A neutral Al-site vacancy in NbAuAl in I4mm (27-atom host supercell) was studied in PBEsol, where its D(E) averaged from about 0.4 eV below to about 0.4 eV above EF equals 0.472 states/eV per atom. WNi2Ru2 in C2/m was studied in r2SCAN, where its mean atomic volume equals 12.8 Å³/atom.